Simulation summary

| Compound | Space group | Theory | Unit cell dimension a [Å] | Lattice parameter b [Å] | c [Å] |
|---|---|---|---|---|---|
| Hf5Ti3C8 | P1 | r2SCAN meta-GGA | 3.208 | 3.208 | 20.95 |